{"formula": "Cu2GaPdSc4(10-10) surface", "sg": "R-3m, rhombohedral", "case": "slab thickness = 5.3 Å", "xc": "GAM", "work function [eV]": 3.3}
{"formula": "Al2Os(001) surface", "sg": "I4/mmm, tetragonal", "case": "slab thickness = 12.4 Å", "xc": "DFT-HSE06", "remark": "doubtful", "work function [eV]": 2.8}
{"formula": "Co4CuGa5", "sg": "P4/mmm", "case": "(110) surface, 4.0 Å film", "xc": "DFT-PBEsol", "work function [eV]": 4.8}
{"formula": "Co4Cu2Ni(11-20) surface", "sg": "R3m, rhombohedral", "case": "slab thickness = 3.7 Å", "xc": "DFT-r2SCAN", "work function [eV]": 4.4}
{"formula": "Mg2SeI2", "case": "P substituting for Se in a sheet, 1 in 9", "xc": "DFT-PBEsol", "work function [eV]": 6.0}
{"formula": "CuInY4(010) surface", "sg": "P2_1/m, monoclinic", "case": "slab thickness = 3.5 Å", "xc": "DFT (LDA)", "work function [eV]": 2.3}
{"formula": "GaTi(001) surface", "sg": "I4_1/amd, tetragonal", "case": "slab thickness = 9.6 Å", "xc": "DFT (LDA)", "work function [eV]": 3.9}
{"formula": "CaGaScZn", "case": "slab model of the (110) surface, ca. 7 Å thick, outermost calcium exchanged for lanthanum", "xc": "DFT (LDA)", "work function [eV]": 3.5}
{"formula": "SnZnS2", "sg": "P63mc", "case": "sheet, 3 layers", "xc": "r2SCAN+rVV10", "remark": "doubtful", "work function [eV]": 3.3}
{"formula": "GaNi6Zn8(0001) surface", "sg": "R-3, rhombohedral", "case": "slab thickness = 9.7 Å", "xc": "DFT-r2SCAN", "work function [eV]": 4.2}
{"formula": "BaGa2Ir(11-20) surface", "sg": "R-3m, rhombohedral", "case": "slab thickness = 12.8 Å", "xc": "DFT (LDA)", "work function [eV]": 2.9}
{"formula": "Co4CuSe8(001) surface", "sg": "F-43m, cubic", "case": "slab thickness = 14.6 Å", "xc": "r2SCAN+rVV10", "work function [eV]": 5.5}